beta-ThNa2F6, neutral missing sodium atom, 27-atom supercell | PBEsol | total magnetic moment per cell 1 Bohr magnetons | largest atomic spin magnetic moment 0.098 Bohr magnetons